aluminum nitride, nearest-neighbor Ti$_{\mathrm{Al}}$–Be$_{\mathrm{Al}}$ pair, charge -1, spin 1/2, about Cs symmetry, nucleus: Ti with 5 N at 1.91 to 2.74 Å, part of the defect and with the most spin; HSE06 (remark: transition-metal guests' couplings missed their lab check; much of the isotropic part may be the PAW potential's error; the orbital term is left out, and may be large); principal value of A(⁴⁷Ti) with the smallest magnitude: 24.0 MHz; intermediate-magnitude principal value of the ⁴⁷Ti hyperfine tensor: 25.0 MHz; ⁴⁷Ti principal hyperfine coupling constant (largest in magnitude): 72.5 MHz; core contribution to A$_{iso}$(⁴⁷Ti): 55.1 MHz
rutile titanium dioxide, point defect Fe$_{\mathrm{Ti}}$, charge -1, spin 5/2, about D2h symmetry, nucleus: Ti with 6 O at 1.92 to 2.00 Å, 2.96 Å from the atom with the most spin, mean of 2 alike; HSE06 (remark: hardly checked against measurements for such a metal); principal value of A(⁴⁷Ti) with the smallest magnitude: -0.30 MHz; intermediate-magnitude principal value of the ⁴⁷Ti hyperfine tensor: -0.35 MHz; ⁴⁷Ti principal hyperfine coupling constant (largest in magnitude): -0.84 MHz; core contribution to A$_{iso}$(⁴⁷Ti): -0.02 MHz